Computed values

According to r²SCAN+rVV10, Bi2Au3RbCs2 in R-3m has a basal-plane hole effective mass of 0.68 m_0 and an effective hole mass along the crystallographic c axis of 0.50 m_0.

According to r²SCAN+rVV10, LuSBr in Pmmn has a me* of 0.67 m_0.

According to r²SCAN, InAu3Pd in Cmcm has a real relative permittivity (n² − k²) at 633 nm of -10 and an ε2 at 633 nm of 9.5.

At the r²SCAN level, Sn2Ag2Mg2Sr in R-3m shows an imaginary dielectric function ε2 (interband only) at 3 eV of 19 and an imaginary dielectric function ε2 (interband only) at 5 eV of 4.2.

According to r²SCAN+U, UBe2Ba2O6 in R-3m has an electron DOS mass mde of 4.5 m_0, a Nc at 300 K of 2.4e+20 per cm³, a gap to the next-higher conduction band in the same spin channel of 0.16 eV, a separation between the spin-up and spin-down conduction band minima of 0.30 eV, a mh* of 7.4 m_0 and a valence band DOS mass of 4.1 m_0.

According to r²SCAN, Rh5Sn2Ge in Pbam has a lightness in the CIE L*a*b* color space of 81, a CIE 1976 a* coordinate of 0.00, a CIELAB b* of 6 and a C*ab of 6.

At the r²SCAN level, Zn2Ni4La in I4/mmm shows a width of the hyperbolic frequency range of 0.00 eV and an average interband ε₂ between 800 and 2500 nm of 47.

According to r²SCAN+rVV10 shifted to the HSE06 gap, TmDyH2Cl4 in P-6m2 (remark: 4f levels left out) has an energy at which direct absorption first reaches 1 per micrometre of 5.41 eV, a calculated excess of the optical onset over the energy gap of 0.01 eV, an energy at which direct absorption first reaches 10 per micrometre of 5.70 eV, an α_direct at λ = 589 nm of 0.00 per μm and a photovoltaic efficiency limit of a 0.5 μm film from direct optical transitions of 0.0 %.